Computed values

| Crystal | Symmetry | System | Theory | Remark | Result |
|---|---|---|---|---|---|
| Zr6ZnSb2 | P-62m | spin-orbit: if heavy | Eliashberg theory (on r2SCAN's linear response, with PBEsol's spin-orbit correction) | - | superconducting temperature by isotropic Eliashberg theory 0.0 K; superconducting temperature by anisotropic Eliashberg theory in r2SCAN, with any correction for spin-orbit coupling 0.0 K; electron-phonon coupling λ 0.21; logarithmic mean energy of the phonons that couple in r2SCAN, with any correction for spin-orbit coupling 15.8 meV; Sommerfeld coefficient γ in r2SCAN, with any correction for spin-orbit coupling 10.92 mJ/(mol K²); product of λ and the phonons' mean square energy in r2SCAN, with any correction for spin-orbit coupling 68 meV² |
| Ru₃Si (102) surface | P4/mmm, no. 123 | - | r2SCAN | - | surface energy 2.23 J/m² |
| La2Zn5Ga3 | Ibam | - | isotropic Eliashberg theory in r2SCAN | - | superconducting temperature by isotropic Eliashberg theory in r2SCAN 0.0 K |
| La2Co2Br | P-6m2 | - | r2SCAN, for the best-conducting or the mean polarisation | above a zero of ε1 at 0.78 eV that is too damped to count | energy of the lowest plasmon for the best-conducting or the mean polarisation 10.16 eV |
| Sc₃Al (0001) surface | P6₃/mmc, no. 194 | - | r2SCAN | - | work function 3.77 eV |
| BaZn₃Al₂ (201) surface | Cmcm, no. 63 | - | r2SCAN+rVV10 | - | surface energy 0.94 J/m² |
| TlNbSe₂ | P-6m2, no. 187 | - | r2SCAN | - | ratio of the second-greatest to the greatest of the three principal plasma energies 0.84; share of sunlight that a flat surface absorbs 59 %; transmittance of daylight through a film 200 nm thick 0.00 %; plasmonic quality −ε1/ε2 at 555 nm 0.00; reflectance at 555 nm 42 %; contrast of the reflectance between polarisations at 555 nm 13 points |
| ThTi2O6 | C2/m | - | HSE06 | - | computed least direct gap 4.94 eV |